methylated amorphous SiO2 (a model of SiOCH), with 2.8 Si-CH3 and 1.4 OH per nm², reaction O-H* + Ru(EtCp)2 → O-Ru(EtCp)* + EtCpH (Ru(EtCp)2 = bis(ethylcyclopentadienyl)ruthenium) at a full inhibitor layer of hexamethyldisilazane (bound by SiMe3(NHSiMe3) + H* → SiC3H9* + SiC3H11N; 0.7 per nm²), 1.45 nm² cell, gas at 10 Pa by transition-state theory on rev-vdW-DF2//r2SCAN+rVV10 (remark: not checked against measurements; one patch of a glass that a learned potential made; the slab may have a lower form; with estimated vibrations) => log10 of the net rate per site in s⁻¹, ignoring competing reactions (150 °C) -25.8, log10 of the net rate per site in s⁻¹, ignoring competing reactions (250 °C) -20.0, log10 of the net rate per site in s⁻¹, ignoring competing reactions (350 °C) -16.2